First-principles data

1. zinc-blende GaAs [F-43m], B on Ga's site next to a vacancy of Ga, charge -1, spin 1, about Cs symmetry: r2SCAN on HSE06 geometries net spin on all the As atoms 1.73 electrons, net spin on all the B atoms 0.01 electrons, net spin on all the Ga atoms 0.27 electrons